The Li(Ga)-V(O) complex in beta-gallia (charge +2, spin 1, on the Ga site with 4 O at a mean 1.84 Å and the O site with 3 Ga at a mean 1.91 Å, about Cs symmetry, nucleus: Ga with 6 O at 1.92 to 2.06 Å, 2.02 Å from the atom with the most spin, mean of 2 alike) was studied in r2SCAN on HSE06 geometries (remark: the sign means little, as η is near 1), where its C_Q(⁶⁹Ga) equals 10.7 MHz.
Within r2SCAN on HSE06 geometries, the Li(Ga)-Si(Ga) complex in wurtzite gallium(III) nitride (charge 0, spin 1/2, about Cs symmetry, nucleus: Ga with 4 N at 1.95 Å, 4.37 Å from the atom with the most spin, mean of 2 alike) is found to have a C_Q(⁶⁹Ga) of 2.18 MHz and a net spin within the atom's Voronoi cell of 0.001 electrons.